Relaxed structures from a DFT study of these cases, among others:
- the reaction Fe* + F* + HBr(g) → FeBr* + HF(g) at a top Fe atom (originally bonded to 5 F) on FeF3(01-12) at its fivefold site
- the reaction FeBr* + 2 F* → Fe vacancy + FeF2Br(g) at a top Fe atom (originally bonded to 5 F) on FeF3(01-12) at its fivefold site
- the reaction Fe* + 3 F* → Fe vacancy + FeF3(g) at a top Fe atom (originally bonded to 5 F) on FeF3(01-12) at its fivefold site
- the reaction Fe* + 3 F* + HBr(g) → Fe vacancy + FeF2Br(g) + HF(g) at a top Fe atom (originally bonded to 5 F) on FeF3(01-12) at its fivefold site
- the vacancy left by removing a top Fe atom (originally bonded to 5 F) and 3 F on FeF3(01-12) at its fivefold site
- the etch reaction FeF3(s) + HBr(g) → FeF2Br(g) + HF(g) of bulk FeF3 (R-3c)
- the reaction Fe* + F* + SiBr4(g) → FeBr* + SiFBr3(g) at a top Fe atom (originally bonded to 5 F) on FeF3(01-12) at its fivefold site
- the reaction Fe* + 3 F* + SiBr4(g) → Fe vacancy + FeF2Br(g) + SiFBr3(g) at a top Fe atom (originally bonded to 5 F) on FeF3(01-12) at its fivefold site

They can include metastable forms and reference structures, such as a clean host or a free molecule. Learned potentials proposed many of the starting structures, and made any amorphous part.

A slab (90 F and 30 Fe atoms), relaxed in r2SCAN+rVV10 with the first 35 atoms held:
120
Lattice="11.2976 0 0 0.6226 11.7388 0 0 0 30" pbc="T T F"
F 10.87 0.518 6
F 6.476 2.865 6
F 2.081 5.213 6
F 8.985 7.561 6
F 4.59 9.909 6
F 7.945 0.934 7.412
F 1.896 1.211 7.366
F 3.55 3.282 7.412
F 8.799 3.559 7.366
F 10.453 5.63 7.413
F 4.404 5.906 7.366
F 6.058 7.978 7.412
F 11.307 8.254 7.366
F 1.664 10.325 7.412
F 6.913 10.602 7.366
Fe 0.173 0.32 7.643
Fe 7.076 2.668 7.643
Fe 2.681 5.016 7.643
Fe 9.584 7.363 7.643
Fe 5.19 9.711 7.643
Fe 3.586 1.542 8.136
Fe 10.489 3.89 8.136
Fe 6.094 6.238 8.136
Fe 1.7 8.586 8.136
Fe 8.603 10.933 8.136
F 5.468 1.692 8.249
F 1.074 4.04 8.248
F 7.977 6.388 8.249
F 3.582 8.736 8.249
F 10.486 11.083 8.249
F 10.709 2.02 8.266
F 6.314 4.368 8.265
F 1.92 6.716 8.266
F 8.823 9.063 8.266
F 4.428 11.411 8.266
F 0.762 0.176 9.604
F 7.665 2.524 9.604
F 3.27 4.872 9.604
F 10.173 7.219 9.604
F 5.779 9.568 9.604
F 3.076 1.959 9.861
F 9.979 4.306 9.861
F 5.584 6.654 9.861
F 1.19 9.002 9.861
F 8.093 11.35 9.861
F 4.592 0.14 11.078
F 9.722 0.369 11.076
F 0.198 2.488 11.079
F 5.327 2.717 11.075
F 7.101 4.836 11.078
F 0.933 5.064 11.075
F 2.707 7.183 11.078
F 7.835 7.411 11.074
F 9.61 9.532 11.078
F 3.441 9.759 11.075
Fe 0.311 0.589 11.375
Fe 7.214 2.937 11.374
Fe 2.819 5.284 11.374
Fe 9.722 7.633 11.374
Fe 5.328 9.98 11.375
Fe 3.767 1.771 11.716
Fe 10.67 4.12 11.717
Fe 6.275 6.467 11.716
Fe 1.881 8.814 11.717
Fe 8.784 11.163 11.717
F 2.126 0.809 12.012
F 7.295 1.115 12.015
F 9.028 3.157 12.012
F 2.901 3.462 12.015
F 4.634 5.505 12.012
F 9.804 5.81 12.015
F 11.537 7.853 12.012
F 5.41 8.157 12.016
F 7.143 10.201 12.012
F 1.016 10.506 12.015
F 11.069 1.059 13.23
F 6.674 3.407 13.23
F 2.28 5.755 13.23
F 9.183 8.103 13.23
F 4.788 10.45 13.23
F 4.362 1.626 13.486
F 11.264 3.974 13.487
F 6.87 6.322 13.485
F 2.476 8.669 13.487
F 9.377 11.017 13.487
F 8.228 1.567 14.841
F 2.077 1.727 14.825
F 3.834 3.915 14.841
F 8.98 4.073 14.827
F 10.738 6.263 14.841
F 4.585 6.421 14.828
F 6.342 8.611 14.841
F 11.489 8.77 14.825
F 1.948 10.959 14.842
F 7.094 11.116 14.829
Fe 0.402 0.867 14.955
Fe 7.305 3.214 14.955
Fe 2.91 5.563 14.955
Fe 9.814 7.911 14.955
Fe 5.418 10.258 14.955
Fe 3.915 2.036 15.446
Fe 10.819 4.384 15.446
Fe 6.425 6.732 15.446
Fe 2.029 9.08 15.446
Fe 8.933 11.427 15.447
F 4.128 0.108 15.723
F 5.839 2.276 15.679
F 11.033 2.456 15.724
F 1.445 4.624 15.679
F 6.638 4.803 15.724
F 8.349 6.971 15.678
F 2.242 7.151 15.723
F 3.953 9.319 15.68
F 9.147 9.499 15.724
F 10.857 11.667 15.678
F 7.815 0.08 17.09
F 3.416 2.424 17.089
F 10.322 4.773 17.09
F 5.928 7.12 17.09
F 1.53 9.465 17.09

A slab (1 Br, 89 F and 30 Fe atoms), relaxed in r2SCAN+rVV10 with the first 35 atoms held:
120
Lattice="11.2976 0 0 0.6226 11.7388 0 0 0 30" pbc="T T F"
F 10.87 0.518 6
F 6.476 2.865 6
F 2.081 5.213 6
F 8.985 7.561 6
F 4.59 9.909 6
F 7.945 0.934 7.412
F 1.896 1.211 7.366
F 3.55 3.282 7.412
F 8.799 3.559 7.366
F 10.453 5.63 7.413
F 4.404 5.906 7.366
F 6.058 7.978 7.412
F 11.307 8.254 7.366
F 1.664 10.325 7.412
F 6.913 10.602 7.366
Fe 0.173 0.32 7.643
Fe 7.076 2.668 7.643
Fe 2.681 5.016 7.643
Fe 9.584 7.363 7.643
Fe 5.19 9.711 7.643
Fe 3.586 1.542 8.136
Fe 10.489 3.89 8.136
Fe 6.094 6.238 8.136
Fe 1.7 8.586 8.136
Fe 8.603 10.933 8.136
F 5.468 1.692 8.249
F 1.074 4.04 8.248
F 7.977 6.388 8.249
F 3.582 8.736 8.249
F 10.486 11.083 8.249
F 10.709 2.02 8.266
F 6.314 4.368 8.265
F 1.92 6.716 8.266
F 8.823 9.063 8.266
F 4.428 11.411 8.266
F 0.762 0.174 9.607
F 7.66 2.525 9.606
F 3.267 4.88 9.605
F 10.19 7.209 9.592
F 5.731 9.585 9.632
F 8.076 11.379 9.844
F 3.068 1.957 9.859
F 9.975 4.303 9.86
F 5.587 6.641 9.863
F 1.206 9.001 9.869
F 9.72 0.369 11.035
F 9.637 9.528 11.038
F 4.594 0.142 11.126
F 0.194 2.48 11.078
F 5.325 2.713 11.081
F 7.099 4.823 11.099
F 0.93 5.068 11.082
F 2.714 7.195 11.087
F 7.846 7.395 11.066
F 3.435 9.78 11.131
Fe 0.301 0.581 11.377
Fe 7.211 2.925 11.38
Fe 2.82 5.295 11.376
Fe 9.732 7.627 11.355
Fe 5.326 9.978 11.443
Fe 3.749 1.775 11.708
Fe 10.67 4.112 11.71
Fe 6.278 6.463 11.716
Fe 1.885 8.82 11.737
Fe 8.784 11.151 11.666
F 7.193 10.129 11.926
F 2.106 0.814 12.017
F 7.314 1.103 12.014
F 9.028 3.151 12.008
F 2.883 3.473 12.001
F 4.635 5.498 12.021
F 9.81 5.805 12.008
F 11.541 7.851 12.023
F 5.401 8.131 12.02
F 0.996 10.504 12.028
F 11.01 1.045 13.238
F 2.271 5.792 13.229
F 9.205 8.112 13.202
F 6.683 3.365 13.255
F 4.879 10.4 13.299
F 9.449 11.047 13.431
F 4.312 1.692 13.483
F 11.251 3.914 13.484
F 6.888 6.327 13.488
F 2.463 8.689 13.521
F 7.1 11.297 14.306
F 10.736 6.201 14.717
F 1.954 1.739 14.796
F 3.799 3.957 14.802
F 8.953 4.01 14.83
F 4.605 6.45 14.824
F 6.441 8.67 14.813
Fe 2.909 5.607 14.95
Fe 9.867 7.858 14.906
F 1.828 10.963 14.908
Fe 0.283 0.856 14.981
Fe 7.232 3.252 15.01
F 11.553 8.682 14.951
Fe 5.575 10.352 15.092
F 8.104 1.556 15.178
Fe 8.775 11.358 15.288
Fe 3.795 2.084 15.406
Fe 10.807 4.363 15.42
Fe 6.444 6.806 15.422
Fe 2.118 9.099 15.496
F 4.026 0.18 15.617
F 9.2 9.497 15.568
F 5.722 2.364 15.704
F 1.43 4.651 15.652
F 8.391 6.979 15.671
F 4.033 9.377 15.678
F 10.663 11.713 15.722
F 10.976 2.449 15.788
F 6.641 4.866 15.752
F 2.308 7.17 15.795
F 10.308 4.848 17.04
F 3.289 2.472 17.051
F 5.967 7.212 17.069
F 1.655 9.487 17.152
Br 7.182 10.97 17.152

A slab (1 Br, 89 F and 30 Fe atoms), relaxed in r2SCAN+rVV10 with the first 35 atoms held:
120
Lattice="11.2976 0 0 0.6226 11.7388 0 0 0 30" pbc="T T F"
F 10.87 0.518 6
F 6.476 2.865 6
F 2.081 5.213 6
F 8.985 7.561 6
F 4.59 9.909 6
F 7.945 0.934 7.412
F 1.896 1.211 7.366
F 3.55 3.282 7.412
F 8.799 3.559 7.366
F 10.453 5.63 7.413
F 4.404 5.906 7.366
F 6.058 7.978 7.412
F 11.307 8.254 7.366
F 1.664 10.325 7.412
F 6.913 10.602 7.366
Fe 0.173 0.32 7.643
Fe 7.076 2.668 7.643
Fe 2.681 5.016 7.643
Fe 9.584 7.363 7.643
Fe 5.19 9.711 7.643
Fe 3.586 1.542 8.136
Fe 10.489 3.89 8.136
Fe 6.094 6.238 8.136
Fe 1.7 8.586 8.136
Fe 8.603 10.933 8.136
F 5.468 1.692 8.249
F 1.074 4.04 8.248
F 7.977 6.388 8.249
F 3.582 8.736 8.249
F 10.486 11.083 8.249
F 10.709 2.02 8.266
F 6.314 4.368 8.265
F 1.92 6.716 8.266
F 8.823 9.063 8.266
F 4.428 11.411 8.266
F 0.767 0.177 9.602
F 7.66 2.522 9.604
F 3.277 4.869 9.597
F 10.17 7.215 9.601
F 5.762 9.578 9.621
F 1.173 9.018 9.85
F 3.095 1.943 9.872
F 9.968 4.307 9.857
F 5.59 6.658 9.864
F 8.093 11.356 9.859
F 2.703 7.187 11.037
F 4.6 0.145 11.11
F 9.725 0.375 11.069
F 0.199 2.486 11.064
F 5.328 2.71 11.115
F 7.098 4.834 11.078
F 0.932 5.067 11.054
F 7.833 7.41 11.083
F 9.612 9.527 11.067
F 3.443 9.768 11.097
Fe 0.312 0.588 11.372
Fe 7.22 2.935 11.375
Fe 2.817 5.289 11.363
Fe 9.719 7.628 11.371
Fe 5.328 9.985 11.404
Fe 3.766 1.768 11.747
Fe 10.675 4.119 11.702
Fe 6.274 6.465 11.725
Fe 1.871 8.812 11.688
Fe 8.789 11.16 11.707
F 2.123 0.81 12.024
F 7.306 1.113 12.021
F 9.036 3.153 12.01
F 2.892 3.461 11.999
F 4.628 5.513 12.012
F 9.803 5.804 12.011
F 11.532 7.845 11.998
F 5.413 8.158 12.04
F 7.158 10.187 12.004
F 1.007 10.505 12.005
F 11.091 1.065 13.233
F 6.692 3.418 13.227
F 2.276 5.798 13.202
F 9.194 8.097 13.23
F 4.822 10.473 13.272
F 4.309 1.581 13.546
F 11.297 3.964 13.46
F 6.869 6.304 13.498
F 2.432 8.635 13.454
F 9.426 11.015 13.464
F 3.86 3.96 14.59
F 7.111 11.138 14.703
F 8.259 1.574 14.837
F 9.019 4.093 14.791
F 10.777 6.26 14.801
F 1.957 10.942 14.799
Fe 7.355 3.228 14.937
Fe 2.928 5.574 14.919
F 4.615 6.416 14.895
F 6.476 8.582 14.872
F 11.491 8.776 14.885
Fe 0.406 0.844 14.962
F 2.096 1.705 14.955
Fe 9.828 7.894 14.953
Fe 5.489 10.182 14.984
Fe 10.86 4.383 15.413
Fe 2.06 9.057 15.413
Fe 8.927 11.415 15.402
Fe 3.921 2.194 15.462
Fe 6.468 6.71 15.476
F 3.993 9.113 15.475
F 5.856 2.328 15.634
F 1.489 4.584 15.626
F 11.028 2.449 15.699
F 8.402 6.923 15.699
F 2.205 7.122 15.71
F 9.13 9.489 15.692
F 10.856 11.653 15.683
F 6.691 4.794 15.755
Br 4.792 11.716 16.694
F 7.763 0.047 17.038
F 3.483 2.988 16.982
F 10.377 4.782 17.059
F 5.998 7.132 17.12
F 1.707 9.514 17.079

A slab (1 Br, 89 F and 30 Fe atoms), relaxed in r2SCAN+rVV10 with the first 35 atoms held:
120
Lattice="11.2976 0 0 0.6226 11.7388 0 0 0 30" pbc="T T F"
F 10.87 0.518 6
F 6.476 2.865 6
F 2.081 5.213 6
F 8.985 7.561 6
F 4.59 9.909 6
F 7.945 0.934 7.412
F 1.896 1.211 7.366
F 3.55 3.282 7.412
F 8.799 3.559 7.366
F 10.453 5.63 7.413
F 4.404 5.906 7.366
F 6.058 7.978 7.412
F 11.307 8.254 7.366
F 1.664 10.325 7.412
F 6.913 10.602 7.366
Fe 0.173 0.32 7.643
Fe 7.076 2.668 7.643
Fe 2.681 5.016 7.643
Fe 9.584 7.363 7.643
Fe 5.19 9.711 7.643
Fe 3.586 1.542 8.136
Fe 10.489 3.89 8.136
Fe 6.094 6.238 8.136
Fe 1.7 8.586 8.136
Fe 8.603 10.933 8.136
F 5.468 1.692 8.249
F 1.074 4.04 8.248
F 7.977 6.388 8.249
F 3.582 8.736 8.249
F 10.486 11.083 8.249
F 10.709 2.02 8.266
F 6.314 4.368 8.265
F 1.92 6.716 8.266
F 8.823 9.063 8.266
F 4.428 11.411 8.266
F 0.764 0.178 9.601
F 7.667 2.525 9.601
F 3.29 4.864 9.587
F 10.123 7.238 9.629
F 5.76 9.575 9.626
F 1.19 9.032 9.849
F 3.068 1.953 9.858
F 9.972 4.301 9.857
F 5.592 6.652 9.866
F 8.095 11.333 9.867
F 0.942 5.056 11.049
F 2.745 7.192 11.048
F 4.58 0.125 11.111
F 9.722 0.362 11.082
F 0.196 2.479 11.076
F 5.327 2.72 11.067
F 7.111 4.842 11.079
F 7.823 7.426 11.115
F 9.618 9.53 11.146
F 3.44 9.757 11.086
Fe 2.827 5.285 11.348
Fe 0.31 0.584 11.372
Fe 7.217 2.942 11.371
Fe 9.714 7.625 11.44
Fe 5.322 9.969 11.41
Fe 3.764 1.774 11.701
Fe 10.675 4.117 11.701
Fe 6.279 6.464 11.728
Fe 1.874 8.801 11.682
Fe 8.775 11.165 11.726
F 11.592 7.753 11.901
F 2.121 0.817 12.014
F 7.279 1.122 12.003
F 9.036 3.143 12.01
F 2.896 3.463 11.995
F 4.638 5.495 12.015
F 9.789 5.779 12.014
F 5.393 8.146 12.031
F 7.128 10.207 12.041
F 1.043 10.5 11.997
F 11.07 1.028 13.244
F 6.68 3.438 13.223
F 2.309 5.777 13.189
F 9.225 8.032 13.289
F 4.738 10.396 13.305
F 4.368 1.61 13.464
F 11.303 3.979 13.463
F 6.827 6.319 13.519
F 2.518 8.699 13.484
F 9.339 11.102 13.505
F 11.389 9.057 14.102
F 3.863 3.903 14.659
F 8.226 1.626 14.842
F 2.067 1.651 14.827
F 9.015 4.131 14.787
F 10.843 6.331 14.764
F 6.264 8.616 14.847
F 7.045 11.13 14.848
Fe 7.331 3.278 14.942
Fe 2.954 5.531 14.903
Fe 0.348 0.908 14.987
F 4.611 6.397 15.043
Fe 5.375 10.273 15.035
Fe 9.994 8.031 15.05
F 1.777 10.901 15.079
Fe 1.66 8.963 15.24
Fe 3.925 2.082 15.39
Fe 10.855 4.472 15.39
Fe 6.539 6.771 15.487
F 2.108 7.105 15.519
Fe 8.872 11.489 15.452
F 1.505 4.587 15.644
F 8.456 7.047 15.64
F 4.145 0.194 15.714
F 5.843 2.349 15.65
F 11.036 2.525 15.712
F 9.118 9.588 15.685
F 10.164 0.027 15.752
F 6.718 4.845 15.779
F 11.472 8.499 16.378
Br 3.771 9.271 16.625
F 3.408 2.585 17
F 10.378 4.876 17.036
F 7.725 0.145 17.09
F 6.164 7.168 17.164

A slab (87 F and 29 Fe atoms, net moment 5 μB), relaxed in r2SCAN+rVV10 with the first 35 atoms held:
116
Lattice="11.2976 0 0 0.6226 11.7388 0 0 0 30" pbc="T T F"
F 10.87 0.518 6
F 6.476 2.865 6
F 2.081 5.213 6
F 8.985 7.561 6
F 4.59 9.909 6
F 7.945 0.934 7.412
F 1.896 1.211 7.366
F 3.55 3.282 7.412
F 8.799 3.559 7.366
F 10.453 5.63 7.413
F 4.404 5.906 7.366
F 6.058 7.978 7.412
F 11.307 8.254 7.366
F 1.664 10.325 7.412
F 6.913 10.602 7.366
Fe 0.173 0.32 7.643
Fe 7.076 2.668 7.643
Fe 2.681 5.016 7.643
Fe 9.584 7.363 7.643
Fe 5.19 9.711 7.643
Fe 3.586 1.542 8.136
Fe 10.489 3.89 8.136
Fe 6.094 6.238 8.136
Fe 1.7 8.586 8.136
Fe 8.603 10.933 8.136
F 5.468 1.692 8.249
F 1.074 4.04 8.248
F 7.977 6.388 8.249
F 3.582 8.736 8.249
F 10.486 11.083 8.249
F 10.709 2.02 8.266
F 6.314 4.368 8.265
F 1.92 6.716 8.266
F 8.823 9.063 8.266
F 4.428 11.411 8.266
F 0.753 0.174 9.605
F 7.676 2.532 9.6
F 3.287 4.864 9.613
F 10.139 7.235 9.626
F 5.716 9.589 9.634
F 3.035 2.006 9.842
F 8.087 11.389 9.847
F 9.993 4.304 9.863
F 5.554 6.658 9.85
F 1.186 8.963 9.866
F 4.61 0.182 10.952
F 3.397 9.719 11.032
F 9.708 0.367 11.112
F 0.193 2.465 11.077
F 5.336 2.744 11.074
F 7.124 4.854 11.075
F 0.979 5.03 11.109
F 7.847 7.425 11.073
F 9.64 9.547 11.139
F 2.741 7.146 11.156
Fe 0.306 0.569 11.377
Fe 7.222 2.957 11.361
Fe 2.865 5.252 11.392
Fe 9.738 7.633 11.431
Fe 5.27 10.013 11.492
Fe 3.776 1.728 11.633
Fe 10.685 4.109 11.704
Fe 6.276 6.505 11.653
Fe 1.894 8.803 11.734
Fe 8.737 11.164 11.67
F 2.124 0.821 12.009
F 7.28 1.141 12.015
F 9.037 3.145 12.007
F 4.692 5.472 12.025
F 9.807 5.775 12.005
F 11.582 7.773 11.964
F 5.402 8.125 12.044
F 7.168 10.174 11.967
F 1.02 10.499 11.993
F 2.966 3.429 12.055
F 4.784 10.534 13.141
F 11.038 1.031 13.257
F 6.7 3.456 13.251
F 2.399 5.647 13.297
F 9.231 8.034 13.279
F 4.442 1.57 13.429
F 11.344 3.915 13.457
F 6.93 6.386 13.463
F 2.458 8.676 13.54
F 9.168 11.087 13.535
F 11.352 9.182 14.224
F 10.871 6.268 14.618
F 9.026 4.139 14.656
F 2.123 1.779 14.754
F 1.859 10.982 14.823
F 8.375 1.61 14.9
Fe 7.414 3.218 14.933
Fe 0.45 0.911 14.952
Fe 2.98 5.536 15.034
F 4.773 6.112 14.96
Fe 10.046 7.964 15.023
Fe 4.013 1.916 15.244
F 3.772 3.8 15.338
Fe 10.854 4.456 15.34
Fe 6.654 6.602 15.331
Fe 1.667 9.009 15.359
Fe 9.082 11.415 15.411
F 5.893 2.3 15.577
F 8.517 6.935 15.631
F 2.438 7.195 15.64
F 11.092 2.514 15.706
F 9.13 9.538 15.68
F 1.444 4.709 15.751
F 10.273 0.012 15.865
F 6.845 4.772 15.91
F 6.127 8.043 16.168
F 11.411 8.183 16.354
F 7.765 11.694 16.532
F 3.792 0.874 16.627
F 2.438 9.563 16.837
F 10.221 4.832 16.946

A slab (87 F and 29 Fe atoms, net moment 5 μB), relaxed in r2SCAN+rVV10 with the first 35 atoms held:
116
Lattice="11.2976 0 0 0.6226 11.7388 0 0 0 30" pbc="T T F"
F 10.87 0.518 6
F 6.476 2.865 6
F 2.081 5.213 6
F 8.985 7.561 6
F 4.59 9.909 6
F 7.945 0.934 7.412
F 1.896 1.211 7.366
F 3.55 3.282 7.412
F 8.799 3.559 7.366
F 10.453 5.63 7.413
F 4.404 5.906 7.366
F 6.058 7.978 7.412
F 11.307 8.254 7.366
F 1.664 10.325 7.412
F 6.913 10.602 7.366
Fe 0.173 0.32 7.643
Fe 7.076 2.668 7.643
Fe 2.681 5.016 7.643
Fe 9.584 7.363 7.643
Fe 5.19 9.711 7.643
Fe 3.586 1.542 8.136
Fe 10.489 3.89 8.136
Fe 6.094 6.238 8.136
Fe 1.7 8.586 8.136
Fe 8.603 10.933 8.136
F 5.468 1.692 8.249
F 1.074 4.04 8.248
F 7.977 6.388 8.249
F 3.582 8.736 8.249
F 10.486 11.083 8.249
F 10.709 2.02 8.266
F 6.314 4.368 8.265
F 1.92 6.716 8.266
F 8.823 9.063 8.266
F 4.428 11.411 8.266
F 0.741 0.171 9.609
F 7.681 2.527 9.6
F 10.187 7.226 9.611
F 5.73 9.584 9.626
F 3.217 4.892 9.66
F 3.028 1.987 9.838
F 5.581 6.683 9.843
F 1.127 8.976 9.849
F 8.075 11.394 9.844
F 10.001 4.315 9.869
F 4.608 0.166 10.946
F 7.153 4.86 11.049
F 3.391 9.749 10.957
F 9.702 0.372 11.104
F 0.181 2.479 11.112
F 5.338 2.727 11.07
F 7.871 7.443 11.064
F 9.627 9.559 11.093
F 0.952 5.053 11.169
F 2.705 7.16 11.152
Fe 0.299 0.581 11.378
Fe 7.217 2.968 11.356
Fe 9.751 7.652 11.377
Fe 2.852 5.255 11.504
Fe 5.267 10.005 11.476
Fe 3.772 1.718 11.629
Fe 1.898 8.823 11.65
Fe 10.673 4.134 11.726
Fe 6.287 6.497 11.653
Fe 8.729 11.178 11.663
F 2.116 0.793 11.993
F 7.292 1.146 12.023
F 9.023 3.177 12.026
F 2.945 3.387 12.043
F 4.73 5.435 11.954
F 9.813 5.833 12.031
F 5.407 8.122 12.018
F 7.161 10.19 11.983
F 0.996 10.501 12.014
F 11.552 7.883 12.056
F 4.74 10.47 13.132
F 6.693 3.468 13.235
F 11.004 1.035 13.259
F 2.445 5.639 13.347
F 9.252 8.162 13.26
F 4.457 1.45 13.4
F 7.023 6.419 13.426
F 2.526 8.769 13.445
F 11.228 3.954 13.513
F 9.207 11.043 13.527
F 4.691 6.422 14.485
F 2.08 1.797 14.643
F 8.304 1.598 14.838
F 3.867 3.794 14.784
F 10.776 6.317 14.808
F 1.85 10.998 14.806
Fe 0.437 0.951 14.944
Fe 7.345 3.237 14.941
F 8.992 4.117 14.872
Fe 9.803 7.908 14.996
Fe 3.985 1.978 15.164
Fe 3.092 5.552 15.233
Fe 6.407 6.643 15.248
F 11.465 8.855 15.214
Fe 2.075 9.093 15.274
Fe 10.884 4.441 15.441
Fe 9.063 11.45 15.395
F 2.206 7.23 15.542
F 5.87 2.261 15.588
F 1.466 4.609 15.683
F 8.339 6.948 15.654
F 9.088 9.534 15.688
F 10.257 0.012 15.827
F 11.071 2.491 15.776
F 6.634 4.813 15.772
F 6.024 8.15 16.054
F 3.627 1.083 16.626
F 7.817 11.698 16.596
F 3.944 5.522 16.803
F 2.851 9.557 16.77
F 10.343 4.865 17.069

A slab (87 F and 29 Fe atoms, net moment 5 μB), relaxed in r2SCAN+rVV10 with the first 35 atoms held:
116
Lattice="11.2976 0 0 0.6226 11.7388 0 0 0 30" pbc="T T F"
F 10.87 0.518 6
F 6.476 2.865 6
F 2.081 5.213 6
F 8.985 7.561 6
F 4.59 9.909 6
F 7.945 0.934 7.412
F 1.896 1.211 7.366
F 3.55 3.282 7.412
F 8.799 3.559 7.366
F 10.453 5.63 7.413
F 4.404 5.906 7.366
F 6.058 7.978 7.412
F 11.307 8.254 7.366
F 1.664 10.325 7.412
F 6.913 10.602 7.366
Fe 0.173 0.32 7.643
Fe 7.076 2.668 7.643
Fe 2.681 5.016 7.643
Fe 9.584 7.363 7.643
Fe 5.19 9.711 7.643
Fe 3.586 1.542 8.136
Fe 10.489 3.89 8.136
Fe 6.094 6.238 8.136
Fe 1.7 8.586 8.136
Fe 8.603 10.933 8.136
F 5.468 1.692 8.249
F 1.074 4.04 8.248
F 7.977 6.388 8.249
F 3.582 8.736 8.249
F 10.486 11.083 8.249
F 10.709 2.02 8.266
F 6.314 4.368 8.265
F 1.92 6.716 8.266
F 8.823 9.063 8.266
F 4.428 11.411 8.266
F 0.734 0.162 9.616
F 7.658 2.53 9.607
F 3.25 4.899 9.626
F 10.178 7.231 9.622
F 5.727 9.595 9.637
F 5.573 6.696 9.839
F 1.116 8.981 9.846
F 3.074 1.933 9.858
F 9.978 4.327 9.856
F 8.092 11.385 9.853
F 4.627 0.185 11.023
F 3.391 9.75 10.953
F 9.709 0.362 11.142
F 0.171 2.468 11.088
F 5.319 2.757 11.132
F 7.126 4.865 11.051
F 0.927 5.092 11.111
F 2.695 7.164 11.09
F 7.87 7.442 11.105
F 9.628 9.552 11.127
Fe 0.31 0.573 11.389
Fe 7.205 2.966 11.367
Fe 2.831 5.257 11.441
Fe 9.757 7.647 11.394
Fe 5.265 10.021 11.492
Fe 6.271 6.503 11.637
Fe 1.903 8.819 11.636
Fe 3.774 1.731 11.724
Fe 10.673 4.127 11.691
Fe 8.725 11.178 11.682
F 2.824 3.397 11.908
F 2.113 0.785 12.02
F 7.287 1.147 12.03
F 9.027 3.17 11.993
F 4.687 5.494 11.974
F 9.811 5.824 12.032
F 5.406 8.122 12.032
F 7.161 10.184 11.998
F 1.011 10.484 12.028
F 11.561 7.874 12.065
F 4.708 10.432 13.148
F 6.727 3.474 13.247
F 11.069 0.991 13.288
F 2.416 5.725 13.298
F 9.286 8.146 13.3
F 11.296 3.929 13.447
F 6.953 6.362 13.448
F 2.552 8.699 13.433
F 4.373 1.51 13.503
F 9.197 11.069 13.552
F 4.003 3.914 14.089
F 2.059 1.976 14.681
F 9.023 4.151 14.658
F 10.832 6.295 14.725
F 8.33 1.625 14.917
F 1.95 10.951 14.912
Fe 0.546 0.926 14.96
Fe 7.39 3.269 14.95
Fe 9.952 7.918 15.002
Fe 3.098 5.309 15.06
F 4.792 6.216 15.16
Fe 3.956 2.32 15.286
Fe 6.626 6.683 15.282
F 11.656 8.745 15.321
Fe 2.264 8.989 15.286
Fe 10.838 4.399 15.351
Fe 9.135 11.467 15.423
F 5.878 2.418 15.633
F 1.397 4.656 15.608
F 2.451 7.084 15.578
F 6.291 8.372 15.618
F 11.042 2.473 15.72
F 8.509 6.961 15.741
F 9.269 9.546 15.695
F 10.335 0.01 15.829
F 6.884 4.861 15.894
F 3.632 3.934 16.392
F 3.671 1.03 16.455
F 3.139 9.412 16.734
F 7.929 11.665 16.671
F 10.241 4.822 16.964
